| Crystal | Symmetry | Functional | Density of states at the Fermi level [per eV per atom] |
|---|---|---|---|
| Tm2Ni3Si5 | Ibam | r²SCAN | 0.25 |
| Y3Pt8In | R3m | r²SCAN | 0.69 |
| Pd3Cu2Au6 | P-1 | r²SCAN | 0.29 |
| Sn3Bi2Sb6 | R-3m | r²SCAN+rVV10 | 0.20 |